First-principles data

Formula & Space group & Case & Functional & Remark & Calculated smallest direct gap [eV] \\
\hline
CdHgTe$_{2}$ & No. 115 & at 8 GPa & WC & doubtful: the gap is so narrow that the bands may be crossed or inverted & 0.131 \\
K3In2Br5 & I4/mmm & +3.38% shear strain between [110] and [001] & PBEsol & - & 1.552 \\
HfZrO$_{4}$ & No. 7 & - & DSH+SOC & - & 6.906 \\
La$_{4}$Lu$_{2}$O$_{9}$ & No. 164 & - & DD-RSH-CAM & - & 6.638 \\
ZnGaNO & No. 26 & - & r2SCAN & - & 1.640 \\
SrZrSi$_{2}$O$_{7}$ & No. 5 & - & PBE0 & - & 7.350 \\
SrMg2P2 & P-3m1 & +1.6% uniaxial strain along [0001] & TASK & - & 3.315 \\
B3PAsSb & Cm & -1.6% uniaxial strain along [100] & HLE17 & - & 1.645 \\
SrMo$_{2}$O$_{4}$ & No. 141 & - & r2SCAN & - & 1.093 \\
phenacite-type Ge$_{3}$N$_{4}$ & - & - & WC & - & 2.106 \\
MgCdZnTe$_{3}$ & No. 1 & - & HSE06 & - & 2.372 \\
Cd$_{2}$Sc$_{3}$InO$_{8}$ & No. 166 & -2.4% biaxial strain in the (0001) plane & revM11 & - & 9.765 \\